First-principles data

Crystal; Symmetry; System; Theory; 589 nm reflectivity [%]; Real part of the complex refractive index at 589 nm; Imaginary part of the refractive index at 589 nm; Real part of the complex refractive index at 193 nm; Imaginary part of the refractive index at 193 nm; experimental value
SnS₂ (stannic sulfide); P6̄m2; fixed MoS₂ cell; r2SCAN+D3(BJ); 18.35; 2.486; 0.164; 3.071; 2.336; unstrained SnS2 (P-3m1): refractive index = 2.85 (at 589 nm, middle principal value)
Fe4AlSi3; P4/mmm; -2.4% biaxial strain in the (100) plane, other dimensions held; r2SCAN meta-GGA; 43.59; 3.868; 1.931; 3.297; 1.308; -
AgAuSn; F4̄3m; -; SCAN; 80.34; 0.746; 3.484; 1.011; 1.576; -
TiWNiAl₅; P2; +3% [010] uniaxial strain; r2SCAN meta-GGA; 48.09; 3.504; 2.591; 1.690; 2.855; -